Simulation summary

Calculations on an antimony-on-tellurium substitution (Sb_Te) in CdMoTeO6 (cadmium telluromolybdate) (P-421m) with r2SCAN+rVV10 with HSE06 band edges yield an E(+/−) - E_VBM of 1.89 eV and an E_CBM - E(+/−) of 2.44 eV. Calculations on an yttrium-on-rubidium antisite (Y_Rb) in RbYS2 (R-3m) with r2SCAN+rVV10 with HSE06 band edges (remark: further charges may be stable) yield an E(2+/+) - E_VBM of 2.59 eV and an E_CBM - E(2+/+) of 0.67 eV. Calculations on a nitrogen-site vacancy (V_N) in Ba3P6O6N8 (P-3) (site 6g at 0.02 0.33 0.4) with HSE06 (remark: further charges may be stable) yield an E(+/−) - E_VBM of 2.95 eV, an E_CBM - E(+/−) of 3.08 eV, an E(−/2−) - E_VBM of 4.55 eV, an E_CBM - E(−/2−) of 1.48 eV, an E(2−/3−) - E_VBM of 5.04 eV and an E_CBM - E(2−/3−) of 0.98 eV. Calculations on a native gallium interstitial (Ga_i) in InGa2As3 (Cc) with r2SCAN+rVV10 with HSE06 band edges (remark: further charges may be stable) yield an E(+/0) - E_VBM of 1.00 eV and a donor ionization energy (+/0) of 0.00 eV. With DD-RSH-CAM, we obtain for a cadmium-on-tellurium antisite (Cd_Te) in MgCd7Te8 (F-43m) (site 16e at 0.62 0.62 0.62) an E(2+/+) - E_VBM of 1.32 eV, an E_CBM - E(2+/+) of 0.87 eV, an E(+/0) - E_VBM of 1.44 eV, a donor ionization energy (+/0) of 0.76 eV, an acceptor ionization energy (0/−) of 1.98 eV and an E_CBM - E(0/−) of 0.21 eV. With HSE06, we obtain for Ti on Y's site in orthorhombic YF3 (Pnma) (remark: further charges may be stable) an E(+/0) - E_VBM of 4.18 eV, a donor ionization energy (+/0) of 6.07 eV, an acceptor ionization energy (0/−) of 6.87 eV, an E_CBM - E(0/−) of 3.38 eV, an E(−/3−) - E_VBM of 9.92 eV and an E_CBM - E(−/3−) of 0.32 eV. Calculations on an oxygen-site vacancy (V_O) in ZrGe2O6 (C2/c) (site 8f at 0.13 0.49 0.95) with r2SCAN with HSE06 band edges yield an E(2+/0) - E_VBM of 3.01 eV, an E_CBM - E(2+/0) of 3.04 eV, an acceptor ionization energy (0/−) of 4.92 eV, an E_CBM - E(0/−) of 1.13 eV, an E(−/2−) - E_VBM of 4.98 eV and an E_CBM - E(−/2−) of 1.07 eV. With r2SCAN+rVV10 with HSE06 band edges, we obtain for an indium-on-cadmium substitution (In_Cd) in CdZnSe2 (P-4m2) an E(+/0) - E_VBM of 1.82 eV and a donor ionization energy (+/0) of 0.02 eV. Calculations on the boron-carbon pair (B_N–C_N) in h-boron nitride with PBE0 (remark: B_N–C_N(-3) may not be converged) yield an E(2−/3−) - E_VBM of 5.66 eV. With HSE06, we obtain for Pr on Zn's site in defect chalcopyrite ZnGa2Se4 (I-4) (remark: further charges may be stable; 4f levels left out) an E(+/−) - E_VBM of 2.46 eV and an E_CBM - E(+/−) of 0.06 eV. With DD-RSH-CAM, we obtain for a magnesium-on-copper substitution (Mg_Cu) in AgCu2NbSe4 (P-42m) an E(+/0) - E_VBM of 1.60 eV and a donor ionization energy (+/0) of 0.87 eV. With r2SCAN with HSE06 band edges, we obtain for Ta on Sc's site in wolframite-type ScTaO4 (P2/c) an E(2+/+) - E_VBM of 4.55 eV, an E_CBM - E(2+/+) of 1.25 eV, an E(+/0) - E_VBM of 4.93 eV, a donor ionization energy (+/0) of 0.87 eV, an acceptor ionization energy (0/−) of 5.31 eV and an E_CBM - E(0/−) of 0.50 eV. Calculations on a manganese-on-gallium substitution (Mn_Ga) in Lu3Ga5O12 garnet (site 24d at 0.38 0 0.25) with HSE06 yield an E(2+/+) - E_VBM of 1.39 eV, an E_CBM - E(2+/+) of 3.82 eV, an E(+/0) - E_VBM of 2.13 eV, a donor ionization energy (+/0) of 3.07 eV, an acceptor ionization energy (0/−) of 3.00 eV and an E_CBM - E(0/−) of 2.20 eV. Calculations on a carbon-on-oxygen substitution (C_O) in carlfriesite (CaTe3O8) (site 8f at 0.1 0.24 0.12) with HSE06 yield an E(4+/2+) - E_VBM of 1.08 eV, an E_CBM - E(4+/2+) of 2.61 eV, an E(2+/+) - E_VBM of 2.32 eV and an E_CBM - E(2+/+) of 1.38 eV. Calculations on an aluminum-on-beryllium substitution (Al_Be) in Be2Ge2As3P (C2) with r2SCAN with HSE06 band edges yield an E(+/0) - E_VBM of 1.29 eV and a donor ionization energy (+/0) of 0.04 eV. Calculations on an indium-on-tin substitution (In_Sn) in Ba3Sn2 (P43212) with DD-RSH-CAM yield an E(+/0) - E_VBM of 0.14 eV, a donor ionization energy (+/0) of 0.52 eV, an acceptor ionization energy (0/−) of 0.29 eV and an E_CBM - E(0/−) of 0.37 eV. With r2SCAN with HSE06 band edges, we obtain for a silicon-on-aluminum substitution (Si_Al) in β-aluminum titanate (Cmcm) (remark: further charges may be stable) an E(+/0) - E_VBM of 3.75 eV and a donor ionization energy (+/0) of 1.00 eV. Calculations on La vacancy in La2WO6 (Pmn21) (site 2a at 0 0.04 0) with r2SCAN with HSE06 band edges (remark: further charges may be stable) yield an E(3+/2+) - E_VBM of 0.56 eV, an E_CBM - E(3+/2+) of 3.78 eV, an E(2+/+) - E_VBM of 1.25 eV, an E_CBM - E(2+/+) of 3.09 eV, an E(+/0) - E_VBM of 1.48 eV and a donor ionization energy (+/0) of 2.86 eV. With r2SCAN+rVV10 with HSE06 band edges, we obtain for Se on Cd's site in Cd4Te3Se (Pmm2) (site 1a at 0 0 0) (remark: further charges may be stable) an E(+/0) - E_VBM of 0.26 eV, a donor ionization energy (+/0) of 1.14 eV, an E(0/2−) - E_VBM of 1.24 eV and an E_CBM - E(0/2−) of 0.15 eV. Calculations on S on Cl's site in Cs2GeCl6 (Fm-3m) with r2SCAN+rVV10 with HSE06 band edges yield an E(3+/+) - E_VBM of 0.96 eV, an E_CBM - E(3+/+) of 2.50 eV, an E(+/0) - E_VBM of 1.78 eV, a donor ionization energy (+/0) of 1.69 eV, an acceptor ionization energy (0/−) of 2.68 eV and an E_CBM - E(0/−) of 0.79 eV. Calculations on S on O's site next to Sn on Ga's site in beta-Ga2O3 (C2/m) with PBE0 yield an E(3+/+) - E_VBM of 1.53 eV. With DD-RSH-CAM, we obtain for a native oxygen interstitial (O_i) in Ca2(Se2O5)(SeO3) (P-1) an E(0/2−) - E_VBM of 4.21 eV and an E_CBM - E(0/2−) of 2.49 eV. With r2SCAN+rVV10 with HSE06 band edges, we obtain for Te on Ga's site in Ga2TeS2 (I41md) (remark: further charges may be stable) an acceptor ionization energy (0/−) of 1.36 eV, an E_CBM - E(0/−) of 1.65 eV, an E(−/3−) - E_VBM of 2.08 eV and an E_CBM - E(−/3−) of 0.94 eV. Calculations on an yttrium-on-barium antisite (Y_Ba) in Ba2Y(CO3)2F3 (Pbcn) with r2SCAN with HSE06 band edges (remark: further charges may be stable) yield an E(+/−) - E_VBM of 5.49 eV, an E_CBM - E(+/−) of 1.88 eV, an E(−/3−) - E_VBM of 6.28 eV and an E_CBM - E(−/3−) of 1.09 eV. With r2SCAN with HSE06 band edges, we obtain for an aluminum-on-hafnium substitution (Al_Hf) in HfZrO4 (HZO) (Cmmm) an acceptor ionization energy (0/−) of 0.88 eV and an E_CBM - E(0/−) of 4.42 eV. Calculations on a native oxygen interstitial (O_i) in Nb2P4O15 (P21) with DD-RSH-CAM yield an E(+/0) - E_VBM of 3.98 eV, a donor ionization energy (+/0) of 3.91 eV, an E(0/2−) - E_VBM of 4.98 eV and an E_CBM - E(0/2−) of 2.92 eV. Calculations on Au vacancy in Au(SeO3)Cl (P-1) (site 1a at 0 0 0) with r2SCAN+rVV10 with HSE06 band edges (remark: further charges may be stable) yield an E(+/−) - E_VBM of 1.40 eV, an E_CBM - E(+/−) of 1.36 eV, an E(−/3−) - E_VBM of 2.52 eV and an E_CBM - E(−/3−) of 0.23 eV. With r2SCAN+rVV10 with HSE06 band edges, we obtain for a silicon-on-aluminum substitution (Si_Al) in AgMg2AlTe4 (I-42m) an E(+/0) - E_VBM of 1.68 eV, a donor ionization energy (+/0) of 0.99 eV, an acceptor ionization energy (0/−) of 1.86 eV and an E_CBM - E(0/−) of 0.82 eV. With HSE06, we obtain for an oxygen-site vacancy (V_O) in KPa(AsO4)2 (P-3m1) (remark: further charges may be stable; The perfect crystal gains by a distortion that a defect or a carrier set off in another calculation, so it is probably unstable at 0 K, and these numbers are for the undistorted form) an E(2+/0) - E_VBM of 1.07 eV and an E_CBM - E(2+/0) of 3.41 eV. Calculations on a lanthanum-on-mercury substitution (La_Hg) in Cu2HgSnSe3S (Cm) with r2SCAN with HSE06 band edges yield an E(+/0) - E_VBM of 0.40 eV and a donor ionization energy (+/0) of 0.01 eV. With r2SCAN with HSE06 band edges, we obtain for N on S's site in Mg6SeS5 (C2/m) (site 4g at 0 0.33 0) an acceptor ionization energy (0/−) of 0.50 eV and an E_CBM - E(0/−) of 3.03 eV. With DD-RSH-CAM, we obtain for a mercury-on-cesium antisite (Hg_Cs) in CsLiHgS2 (Cmme) an E(+/−) - E_VBM of 1.89 eV and an E_CBM - E(+/−) of 2.52 eV.